{"formula": "hexagonal FeInO3", "sg": "P6_3/mmc", "case": "gap: HSE06, wavelength: 589, thickness: 200", "xc": "r²SCAN+U with independent particles and HSE06's gap, where absorption reaches 1 per μm", "remark": "by direct transitions alone, 0.10 eV above the indirect gap", "absorption onset (α = 1 μm⁻¹) [eV]": 3.17}
{"formula": "MnInAlS4", "sg": "R3m", "xc": "r²SCAN+rVV10 with independent particles and HSE06's gap, where absorption reaches 1 per μm", "remark": "by direct transitions alone, 0.77 eV above the indirect gap", "absorption onset (α = 1 μm⁻¹) [eV]": 2.56}
{"formula": "CuFeO3", "sg": "R-3", "case": "gap: HSE06, wavelength: 589, thickness: 200", "xc": "r²SCAN+U with independent particles and HSE06's gap, where absorption reaches 1 per μm", "remark": "by direct transitions alone, 0.09 eV above the indirect gap", "absorption onset (α = 1 μm⁻¹) [eV]": 1.82}
{"formula": "cadmium diarsenide", "sg": "I4_122", "xc": "r²SCAN+D4 with independent particles and HSE06's gap, where absorption reaches 1 per μm", "remark": "by direct transitions alone, 0.78 eV above the indirect gap", "absorption onset (α = 1 μm⁻¹) [eV]": 1.71}
{"formula": "Y3Sc2Ga3O12 garnet", "xc": "an independent-particle absorption spectrum (r²SCAN, shifted to HSE06's gap)", "absorption onset (α = 1 μm⁻¹) [eV]": 5.53, "static birefringence Δn (IPA)": 0.000, "variation of the optical absorption onset with polarisation [eV]": 0.00, "zero-frequency IPA refractive index n(0)": 1.90, "high-frequency dielectric constant ε_∞ in the independent-particle approximation": 3.63, "linear absorption coefficient at a wavelength of 589 nm [per μm]": 0.00, "lab value": "refractive index 1.93 (garnet, at 1060 nm)"}
{"formula": "AgMgInSe3", "sg": "Cm", "xc": "r²SCAN+rVV10 with independent particles and HSE06's gap, where absorption reaches 1 per μm", "remark": "by direct transitions alone, 0.17 eV above the indirect gap", "absorption onset (α = 1 μm⁻¹) [eV]": 1.38}
{"formula": "InSiS3", "sg": "P-31m", "xc": "r²SCAN+rVV10 with independent particles and HSE06's gap, where absorption reaches 1 per μm", "remark": "by direct transitions alone, 0.82 eV above the indirect gap", "absorption onset (α = 1 μm⁻¹) [eV]": 2.93}
{"formula": "CuHgInTe3", "sg": "Cc", "xc": "r²SCAN with independent particles and HSE06's gap, where absorption reaches 1 per μm", "absorption onset (α = 1 μm⁻¹) [eV]": 0.83}
{"formula": "strontium magnesium tungstate", "sg": "I4/m", "case": "gap: HSE06, wavelength: 589, thickness: 500", "xc": "r²SCAN with independent particles and HSE06's gap, where absorption reaches 1 per μm", "absorption onset (α = 1 μm⁻¹) [eV]": 4.71}
{"formula": "Zn2V3O8", "sg": "P6_3mc", "xc": "r²SCAN+U with independent particles and r²SCAN+U's gap, where absorption reaches 1 per μm", "absorption onset (α = 1 μm⁻¹) [eV]": 0.88}
{"formula": "Ta2O5", "sg": "C2", "xc": "r²SCAN with independent particles and HSE06's gap, where absorption reaches 1 per μm", "remark": "by direct transitions alone, 0.53 eV above the indirect gap", "absorption onset (α = 1 μm⁻¹) [eV]": 4.43}
{"formula": "cadmium tetraphosphide", "sg": "P2_1/c", "xc": "r²SCAN with independent particles and HSE06's gap, where absorption reaches 1 per μm", "remark": "by direct transitions alone, 0.33 eV above the indirect gap", "absorption onset (α = 1 μm⁻¹) [eV]": 1.35}
{"formula": "Cd2SiO4", "sg": "R-3", "case": "gap: HSE06, wavelength: 589, thickness: 500", "xc": "r²SCAN with independent particles and HSE06's gap, where absorption reaches 1 per μm", "remark": "0.64 eV above the gap", "absorption onset (α = 1 μm⁻¹) [eV]": 4.05}
{"formula": "ordered CuGaTe1.5S0.5", "sg": "Fmm2", "xc": "r²SCAN with independent particles and HSE06's gap, where absorption reaches 1 per μm", "remark": "by direct transitions alone, 0.36 eV above the indirect gap", "absorption onset (α = 1 μm⁻¹) [eV]": 0.99}
{"formula": "AlTa2O6", "sg": "Cmmm", "case": "gap: HSE06, wavelength: 589, thickness: 500", "xc": "r²SCAN with independent particles and HSE06's gap, where absorption reaches 1 per μm", "remark": "by direct transitions alone, 0.11 eV above the indirect gap", "absorption onset (α = 1 μm⁻¹) [eV]": 1.44}
{"formula": "CaSi2O5", "sg": "Pbam", "xc": "r²SCAN with independent particles and HSE06's gap, where absorption reaches 1 per μm", "absorption onset (α = 1 μm⁻¹) [eV]": 7.53}
{"formula": "AgMgInTe3", "sg": "Cm", "xc": "r²SCAN+rVV10 with independent particles and HSE06's gap, where absorption reaches 1 per μm", "absorption onset (α = 1 μm⁻¹) [eV]": 1.47}
{"formula": "AgNpSe2", "sg": "P21/c", "xc": "r²SCAN with independent particles and HSE06's gap, where absorption reaches 1 per μm", "remark": "0.38 eV above the gap", "absorption onset (α = 1 μm⁻¹) [eV]": 1.81}
{"formula": "AlGeTe3", "sg": "P-31m", "xc": "r²SCAN with independent particles and HSE06's gap, where absorption reaches 1 per μm", "remark": "by direct transitions alone, 0.31 eV above the indirect gap", "absorption onset (α = 1 μm⁻¹) [eV]": 1.67}
{"formula": "ordered MoTe0.5Se1.5", "sg": "P3m1", "xc": "r²SCAN with independent particles and HSE06's gap, where absorption reaches 1 per μm", "remark": "by direct transitions alone, 0.58 eV above the indirect gap", "absorption onset (α = 1 μm⁻¹) [eV]": 1.73}
{"formula": "In2GeTe", "sg": "I-42d", "case": "gap: HSE06, wavelength: 589, thickness: 500", "xc": "r²SCAN with independent particles and HSE06's gap, where absorption reaches 1 per μm", "absorption onset (α = 1 μm⁻¹) [eV]": 0.51}
{"formula": "Cd3Te2S", "sg": "Cc", "xc": "r²SCAN with independent particles and HSE06's gap, where absorption reaches 1 per μm", "absorption onset (α = 1 μm⁻¹) [eV]": 1.73}
{"formula": "nickel(II) stannate", "sg": "R-3", "xc": "r²SCAN+U with independent particles and r²SCAN+U's gap, where absorption reaches 1 per μm", "remark": "0.63 eV above the gap", "absorption onset (α = 1 μm⁻¹) [eV]": 3.06}
{"formula": "brownmillerite Sr2In2O5", "xc": "an independent-particle absorption spectrum (r²SCAN, shifted to HSE06's gap)", "remark": "1.08 eV above the gap", "absorption onset (α = 1 μm⁻¹) [eV]": 3.39}